Simulation summary

We ran r2SCAN meta-GGA on Rb4Sb2O5 (C2/m) and found that its calculated least direct gap is 2.99 eV.
We ran r2SCAN+rVV10 on CdIBr (P63mc) and found that its volume is 32.4 Å³/atom.